Crystal  Space group  System  observed  Functional  Remark  Magnetic moment [μB per atom]
rutile VO2  P42/mnm  +1.5% shear strain between [110] and [001]  -  vdW-DF  -  0.33
CrPd6In  P4/mmm  +1.5% uniaxial strain along [100], other dimensions held  -  DFT-PBEsol  -  0.00
Mn3Al5  P4/mmm  -  -  rMS-RPBEl  -  0.49
LuCo  Pm-3m  -  -  hybrid DFT (HSE06)  doubtful: a missing or small moment may come from starting with too little spin, or none  0.00
CsSmO2  R-3m  -  -  BEEF-vdW  -  1.25
Hf3FeIr2  P4/mmm  -2.4% biaxial strain in the (001) plane  -  DFT (LDA)  doubtful  0.10
CoPd  Pmma  +3% biaxial strain in the (001) plane  unstrained CoPd (Fm-3m): saturation moment per atom 1.16 μB (extrapolated to 0 K and infinite field, magnetic induction)  rMS-RPBEl  -  1.16
CrHgO2  R-3m  on the lattice of CrZnO2  -  TM  -  0.61
ZrMnGe  I4/mmm  +2.25% uniaxial strain along [001]  -  BEEF-vdW  -  0.70
Ba2CuFeO3S  P4/nmm  -1.2% biaxial strain in the (100) plane  -  DFT-PBEsol  -  0.56
Co5CuTi6  Cmmm  -  -  DFT (r2SCAN)  -  0.30
CoPd4  I4/m  spins alternating (110) planes  -  DFT-PBEsol  -  0.00
GdSc2ZnN  P4/mmm  -  -  PBEsol+U+D3(BJ)  -  1.50
VZr2NbO8  Cmm2  -  -  SCAN  -  0.17
VMoF6  R-3  -  -  WC  -  0.62
Sc2TiLaO6  R3  -  -  DFT-PBEsol  -  0.10